First-principles data

Within HSE06 on r2SCAN geometries, an O atom (neighbours Ga at 1.93 Å (which has 4 O), In at 2.11 Å (5 O), In at 2.23 Å (5 O), In at 2.31 Å (6 O); 2.26 Å from the defect) at an O vacancy holding one H (charge +1; as H on metal; the missing O was bonded to 4 In; nearest metals In at 2.1 Å, In at 2.1 Å, In at 2.4 Å, In at 2.5 Å and Ga at 3.4 Å) in amorphous In-Ga-O with In:Ga = 2:1 (remark: such values missed their lab check; a learned potential made the glass) is found to have an electric quadrupole coupling constant C_Q of the O-17 nucleus of 2.78 MHz and an EFG tensor asymmetry of 0.55. An O atom (bonded to 3 Ga; 3.77 Å from the defect) at an O vacancy holding one H (charge +1; as H on metal; the missing O was bonded to 3 Ga; nearest metals Ga at 1.9 Å, Ga at 1.9 Å, Ga at 2.2 Å, Ga at 3.2 Å and Ga at 3.4 Å) in amorphous Ga2O3 was studied in r²SCAN (remark: such values missed their lab check; a learned potential made the glass), where its electric quadrupole coupling constant C_Q of the O-17 nucleus equals 6.56 MHz and its EFG tensor asymmetry equals 0.23. An O atom (bonded to 2 In and 1 Ga at 1.85 to 2.13 Å) (the lower in coupling of 2 such) in amorphous In-Ga oxide (In:Ga = 3:1) (defect-free, quenched sample 6) was studied in r2SCAN with semicore states (remark: such values missed their lab check; a learned potential made the glass), where its electric quadrupole coupling constant C_Q of the O-17 nucleus equals 4.96 MHz. An O atom (bonded to 1 In, 1 Ga and 1 Zn; 3.11 Å from the defect) at an O vacancy holding one H (charge +1; as H on metal; the missing O was bonded to 1 In, 1 Ga and 2 Zn; nearest metals Zn at 1.9 Å, Zn at 1.9 Å, In at 2.2 Å, Ga at 2.5 Å and Ga at 3.6 Å) in amorphous In-Ga-Zn-O (In:Ga:Zn = 1:4:1) was studied in r²SCAN (remark: such values missed their lab check; a learned potential made the glass), where its electric quadrupole coupling constant C_Q of the O-17 nucleus equals 4.95 MHz and its EFG tensor asymmetry equals 0.29. Within r²SCAN, an O atom (bonded to 3 In; to 4 In without the defect; 2.92 Å from the defect) at an O vacancy (charge +2; the missing O was bonded to 3 In and 1 Ga; nearest metals Ga at 2.2 Å, In at 2.3 Å, In at 2.8 Å and Ga at 3.9 Å) in amorphous In-Ga-Zn-O (In:Ga:Zn = 10:1:1) (remark: such values missed their lab check; a learned potential made the glass; includes a lasting rearrangement of the glass) is found to have an electric quadrupole coupling constant C_Q of the O-17 nucleus of -4.17 MHz and an EFG tensor asymmetry of 0.61. Within r2SCAN with semicore states, an O atom (bonded to 1 In and 2 Ga at 1.81 to 2.30 Å) in amorphous In-Ga-Zn-O (In:Ga:Zn = 1:2:1) (melt-quench model no. 6, without defects) (remark: such values missed their lab check; a learned potential made the glass) is found to have an electric quadrupole coupling constant C_Q of the O-17 nucleus of 5.20 MHz. Within LAK on r2SCAN geometries, an O atom (bonded to 4 Ga at 1.96 to 2.19 Å) in amorphous In-Ga oxide (In:Ga = 1:5) (defect-free, quenched sample 3) (remark: such values missed their lab check; a learned potential made the glass) is found to have an electric quadrupole coupling constant C_Q of the O-17 nucleus of -2.00 MHz. Within LAK on r2SCAN geometries, an O atom (bonded to 1 In, 2 Ga and 1 Zn; 2.39 Å from the defect) at interstitial H (charge -1; as a hydroxyl; nearest metals Ga at 2.4 Å, Ga at 2.7 Å, Ga at 2.7 Å, In at 2.7 Å and In at 2.8 Å) in amorphous In-Ga-Zn-O (In:Ga:Zn = 1:3:2) (remark: such values missed their lab check; a learned potential made the glass; metals trap two of the electrons, and in HSE06 such forms are almost never as stable as charge +1) is found to have an electric quadrupole coupling constant C_Q of the O-17 nucleus of -1.79 MHz. An O atom (bonded to 3 Zn at 1.83 to 1.95 Å) in amorphous In-Ga-Zn-O (In:Ga:Zn = 1:3:6) (melt-quench model no. 8, without defects) was studied in r2SCAN with semicore states (remark: such values missed their lab check; a learned potential made the glass), where its electric quadrupole coupling constant C_Q of the O-17 nucleus equals 5.22 MHz. An O atom (bonded to 2 In and 2 Zn; 2.90 Å from the defect) at interstitial H (charge +1; as a hydroxyl; nearest metals In at 2.6 Å, In at 2.6 Å, In at 2.6 Å, In at 2.7 Å and Zn at 2.8 Å) in amorphous In-Zn-O with In:Zn = 2:1 was studied in HSE06 on r2SCAN geometries (remark: such values missed their lab check; a learned potential made the glass; includes a lasting rearrangement of the glass), where its electric quadrupole coupling constant C_Q of the O-17 nucleus equals -3.63 MHz. An O atom (bonded to 2 In and 1 Ga; 3.56 Å from the defect) at an O vacancy (charge +2; the missing O was bonded to 4 In; nearest metals In at 2.1 Å, In at 2.2 Å, In at 2.2 Å, In at 2.2 Å and Ga at 3.4 Å) in amorphous In-Ga-O with In:Ga = 1:1 was studied in LAK on r2SCAN geometries (remark: such values missed their lab check; a learned potential made the glass), where its electric quadrupole coupling constant C_Q of the O-17 nucleus equals 5.81 MHz. Within LAK on r2SCAN geometries, an O atom (bonded to 1 Ga and 2 Zn; 3.44 Å from the defect) at an O vacancy (charge +2; the missing O was bonded to 2 Ga and 1 Zn; nearest metals Zn at 2.5 Å, Ga at 2.9 Å, Ga at 2.9 Å, Zn at 2.9 Å and Ga at 3.1 Å) in amorphous Ga-Zn oxide (Ga:Zn = 1:1) (remark: such values missed their lab check; a learned potential made the glass; includes a lasting rearrangement of the glass) is found to have an electric quadrupole coupling constant C_Q of the O-17 nucleus of 4.94 MHz.